Calculations on cubic U4N7 (space group Fd-3m) with r2SCAN+rVV10 yield a total magnetic moment per atom of 0.27 μB/atom.

With r2SCAN+U, we obtain for trigonal LiNi16IrO18 (space group P312) a total magnetic moment per atom of 0.11 μB/atom.

With DFT (r2SCAN), we obtain for cubic IrPt6AuSi4 (space group P-43m) a total magnetic moment per atom of 0.00 μB/atom.

With r2SCAN+rVV10, we obtain for TlGeTa2Te2 (space group P63/mmc) a total magnetic moment per atom of 0.00 μB/atom.

With DFT (r2SCAN), we obtain for AuScO2 (space group P63/mmc) a total magnetic moment per atom of 0.00 μB/atom.

Calculations on monoclinic Li2CaBr4 (space group C2/m) with DFT (r2SCAN) yield a total magnetic moment per atom of 0.00 μB/atom.

With DFT (r2SCAN), we obtain for triclinic CdZn3In4Ge4N12 (space group P1) a total magnetic moment per atom of 0.00 μB/atom.

With DFT (r2SCAN), we obtain for Re3Ir (space group P63/mmc) a total magnetic moment per atom of 0.00 μB/atom.